Calculated properties

DFT-PBEsol gives orthorhombic HfSnO₄ (Cmmm) ((001) in-plane biaxial strain of +3%, no out-of-plane cell relaxation) a static permittivity of 20.0.

DFT-PBE predicts that cubic Ba₂TiSnO₆ (Fm3̄m) has a static permittivity of 36.6.

DFT-PBE gives trigonal Cu₂ScGaO₄ (P3̄m1) a static permittivity of 12.3.

DFT-PBEsol gives tetragonal zirconia a static permittivity of 50.0. Measurements on it find a static permittivity of 26 (tetragonal, ceramic, 298 K, at 100 kHz).

DFT-PBEsol gives gallium nitride (+0.5% axial strain in the [112̄0] direction) a static permittivity of 10.5. In the lab, unstrained GaN (P63mc) shows a static permittivity of 9 (300 K).

DFT-PBE gives cubic HfO2 (Fm-3m) (at 12 GPa) a static permittivity of 29.4. In the lab, HfO2 (Fm-3m) at ambient pressure shows a static permittivity of 22 (single crystal, 298 K, stabilized with 15% yttria).

DFT-PBEsol gives orthorhombic RbAuSe (Cmcm) a static permittivity of 8.8.

DFT-PBE gives ZrSi5N8 (I-4) a static permittivity of 12.9.

DFT (LDA) predicts that B2 potassium bromide (P = 2 GPa) has a static permittivity of 6.3. As measured, KBr (B1, Fm-3m) at ambient pressure has a static permittivity of 4.9 (at 100 Hz to 10 GHz).

DFT-PBEsol gives rock-salt silver chloride a static permittivity of 11.7. In experiments on it, the static permittivity is 12.3 (rock salt (B1), at 1 MHz).

DFT-PBEsol predicts that cubic lithium tungstate (Fd3̄m) ((001) biaxial strain, ε = -2.4%) has a static permittivity of 10.7. Experimentally, unstrained Li2WO4 (rhombohedral, R-3) has a static permittivity of 5.5 (ceramic, microwave frequency).

DFT-PBEsol predicts that alpha-lithium iodate (+1% axial strain in the [0001] direction) has a static permittivity of 8.8. As measured, unstrained LiIO3 (P63) has a static permittivity of 6.6 (for longitudinal-wave transducer element).